anosovite-type Ta₃N₅, substitutional rhenium on the tantalum site, 8f site, 6-fold N coordination, ⟨d⟩ = 2.09 Å by r²SCAN (remark: the spin is unsure) -> number of unpaired electrons in the +2 charge state 0.0, number of unpaired electrons in the +1 charge state 1, number of unpaired electrons in the 0 charge state 2, local magnetic moment on the Re atom in charge state +1, within its PAW sphere 0.71 μ_B, local magnetic moment on the Re atom in charge state 0, within its PAW sphere 1.37 μ_B
Ti2AlC in P63/mmc, Rh on C's site by r²SCAN (remark: not checked against measurements) -> solution energy of Rh relative to bulk Rh and diamond 4.94 eV
one additional O atom incorporated in an amorphous Zr₄₁Si₁₁N₄₈ matrix, individual cell, minimum-energy site, local environment: Zr at 2.13, 2.16, 2.18, 2.24 Å by r²SCAN (remark: a most stable site has a host atom moved to another place, and a lower one may have been missed; a learned potential made the glass) -> AIM charge of O -1.37 e, O partial volume (approx.) 1.6 Å3, largest displacement of any host atom (here N) 2.67 Å
a free-standing (0001) film of 4 cation layers cut from hexagonal (P-3m1) La2O3, indexed on a 3.9 × 3.9 × 6.1 Å cell, 2×2 cell, with 1 H2O taken up on each face per 53 Å² cell by r²SCAN+rVV10 (remark: not checked against measurements; it may have no barrier to the lower form; only metastable) -> mean nearest-neighbor cation–anion distance in cation layer 1 from the surface (two-face average) 2.429 Å, mean nearest-neighbor cation–anion distance in cation layer 2 from the surface (two-face average) 2.426 Å